Computed values

[r2SCAN meta-GGA] IrSi (space group Pnma), dissolved Li, rich limits set by the pure elements or spontaneous vacancies, ignoring other compounds (remark: not checked against measurements): activation energy for interstitial diffusion at equilibrium under Ir-rich conditions, referenced to the most stable site = 1.50 eV, activation energy for interstitial diffusion at equilibrium under Si-rich conditions, referenced to the most stable site = 2.92 eV
[optB86b-vdW on r²SCAN geometries] TiSi2 (space group Cmcm), Sb migration by the interstitial mechanism, axes a < c < b (remark: not checked against measurements): energy barrier for migration parallel to [001] = 2.35 eV, migration barrier within the (010) plane = 2.47 eV, upper bound on the 3D migration barrier = 3.74 eV, transition-state solution energy of Sb, highest saddle, vs. elemental bulk Sb = 8.40 eV
[PBEsol ΔSCF on HSE06 geometries] a-ZrO2-coated a-Al2O3, O atom (bonded to 4 Al at 1.78 to 2.16 Å; 4.9 Å from the defect's centre; 3.3 Å into the amorphous Al2O3 from the interface) at interstitial H (charge +1; 1.8 Å into the amorphous Al2O3 from the interface) in a stack (remark: atoms' shifts narrowly missed their lab check; one small model of the interface; includes this model's interface dipole): EB − ⟨EB⟩ for O 1s (average taken inside the amorphous ZrO2 without the defect) = 1.47 eV, oxygen 1s chemical shift excluding final-state screening, referred to the average photoemission line inside the amorphous ZrO2 film without the defect = 0.41 eV, O 1s final-state shift, referenced to the mean peak position in the interior of the pristine amorphous ZrO2 = 1.06 eV
[r2SCAN meta-GGA] V_N–F pair near the Si3N4/GaN heterointerface on the polar faces, amorphous Si3N4 on GaN(0001) (Ga face), interface no. 1, 1.2 Å from the interface into the Si3N4 (remark: one site in one model; the same calculation in HSE06 missed its lab check): +2/0 trap level above the GaN valence band edge = 1.71 eV
[rev-vdW-DF2 on r²SCAN+rVV10 geometries] one H2 molecule on free-standing graphene with a trivacancy (remark: r2SCAN+rVV10 missed its lab check on the few such cases measured; bonds of the sheet break open; one such state, which may not be the lowest): dissociative chemisorption energy with respect to the gas-phase reference = -2.85 eV
[harmonic transition-state theory on r²SCAN+rVV10//rev-vdW-DF2] dissociation of adsorbed Al(C2H5)I2 into adsorbed AlI2 and C2H5 on the (101) surface of θ-CuAl2, Al/Cu-terminated (remark: the same calculation in rev-vdW-DF2 missed its lab check on barriers): log10(kf/s⁻¹) at 200 °C = 5.0, log10(kf/s⁻¹) at 300 °C = 6.2, log10(kf/s⁻¹) at 400 °C = 7.0, common logarithm of the rate constant of the back reaction in s⁻¹ per site, at 300 °C and unit coverages = 8.6, log10 γ at 300 °C, γ = reaction probability per gas-surface collision = 0.0
[PBEsol + non-self-consistent spin-orbit coupling on rescaled r²SCAN geometries] Pd2Al3 (space group P-3m1), free-standing 1.25 nm diameter [0001] nanowire, 40 atoms per repeat, as Al24Pd16, 300 K, current along the wire (remark: not checked against measurements): ballistic conductance Gb = 7.88 G₀, conductance per unit cross-section in the ballistic limit = 0.498 ×10¹⁵ S/m², area-normalized ballistic conductance relative to bulk = 1.11, relative conductivity σ/σ_bulk (constant-τ approximation, same τ for both) = 0.749
[r²SCAN+rVV10//rev-vdW-DF2] Si2H6* → SiH3SiH2* + H* on acac-precovered Ir(211) (1.6 acac/nm²), 1.82 nm² cell, acac: acetylacetonate (remark: the same calculation in rev-vdW-DF2 missed its lab check on clean surfaces' barriers; it may split as it lands; the layer has a lower arrangement that the search missed; the search may have missed a lower arrangement of the layer; the saddle is mainly another motion than the bond's breaking; a reactant or product has no intact minimum): ETS − EIS, with the adsorbed reactant as initial state = 0.01 eV
[DFT-LDA] polar orthorhombic (Pca21) ZrO2 with Ce on 12.5% of the cation sites, (111) film at +2% biaxial strain, one quasi-random Zr28Ce4O64 cell, uniform polarization reversal with oxygen crossing the cation planes, through Pbcm (remark: the same calculation in r2SCAN+rVV10 missed its lab check; real films switch at far lower fields): intrinsic Ec from the steepest slope of the path (forward) = 15.2 MV/cm, Ec,int from the path's maximum slope, backward direction = 15.5 MV/cm
[r²SCAN ΔSCF on HSE06 geometries] SiO2-on-Si(001) system compressed by 1.5% along both in-plane axes, Si atom (bonded to 4 Si at 2.34 to 2.56 Å; 2.1 Å from the defect's centre; 6.3 Å into the Si from the interface) at a Si vacancy (charge -2; 7.7 Å into the Si from the interface) in a stack (remark: atoms' shifts narrowly missed their lab check; one small model of the interface; the frozen core made Si's shifts 12% too large in test molecules): silicon 2p core-electron binding energy relative to its average inside the Si with the defect absent = -0.95 eV
[HSE06 on r²SCAN geometries] amorphous In-Ga oxide (In:Ga = 1:1), In atom (bonded to 5 O at 2.07 to 2.18 Å), defect-free, quenched sample 8 (remark: such values missed their lab check, which had only other elements; a learned potential made the glass): QCC C_Q for In-115 = 143 MHz
[r²SCAN with a full core hole] amorphous In-Zn oxide (In:Zn = 5:1), O atom (of a hydroxyl; neighbours In at 2.12 Å (which has 5 O), In at 2.21 Å (6 O); H at 0.993 Å; 0.99 Å from the defect) at interstitial H (charge +1; as a hydroxyl; nearest metals In at 2.6 Å, In at 2.7 Å, In at 2.8 Å, In at 2.9 Å and In at 3.1 Å) (remark: such values missed their lab check; a learned potential made the glass): oxygen K-edge absorption threshold shift ΔE relative to the same atom in the absence of the defect = 1.79 eV, O K-edge absorption centroid shift relative to the same atom without the defect = 1.03 eV